DFT results

Q: What does r2SCAN+SOC give for Hf$_2$CSb (11$\bar{2}$0) in #194 (film thickness 6.8 Å)?
A: The calculated energy band gap is 0.00 eV.

Task: estimate the DFT-PBEsol result for the (11-20) surface of CuSnSb in P3m1 (8.1 Å film).
Answer: γ$_{surf}$ 0.78 J/m2

Q: What does DFT (LDA) give for Cs$_2$NaTiCl$_6$ (110) in #225 (film thickness 7.3 Å) (remark: doubtful: it includes the strain energy of another functional's geometry)?
A: The γ$_{surf}$ is 0.33 J/m2.

Task: estimate the DFT-r2SCAN result for the (010) surface of Ca2GaSi in Amm2 (13.2 Å film).
Answer: vacuum work function 3.38 eV

Task: estimate the HISS result for YScInN$_3$ (010) in #59 (film thickness 9.4 Å).
Answer: E$_{vac}$ − E$_{VBM}$ 4.56 eV

Task: estimate the OFR2 result for the In$_{\mathrm{Hf}}$ defect (15-fold site) in Hf$_5$Si$_3$ in #193 (1 in every 20 substituted).
Answer: N(E) within ~0.4 eV of E$_F$ 0.512 states/eV per atom

Task: estimate the DFT-HSE06 result for Y$_3$NbRu$_4$ in #123 (remark: doubtful: it includes the strain energy of another functional's geometry).
Answer: E$_{form}$ -0.48 eV atom⁻¹

Task: estimate the EV93 result for Zr$_3$Ti$_2$Zn in #123.
Answer: N(E) within ~0.2 eV of E$_F$ 1.383 states/eV per atom

Task: estimate the EV93 result for the S$_{\mathrm{Te}}$ defect (3-fold site) in a sheet of Sb$_2$Te$_3$ (1 in every 36 substituted) (remark: doubtful).
Answer: E$_{vac}$ − E$_{CBM}$ 3.83 eV

Task: estimate the DFT-PBEsol result for BaPdAgZn (11$\bar{2}$0) in #160 (film thickness 11.2 Å).
Answer: γ$_{surf}$ 0.81 J/m2

Task: estimate the HISS result for the (001) surface of Y3Sc2 in C2/c (8.3 Å film).
Answer: vacuum work function 3.17 eV

Q: What does MS0 give for Mg$_4$Sc$_5$Au in #123?
A: The N(E) within ~0.4 eV of E$_F$ is 0.841 states/eV per atom.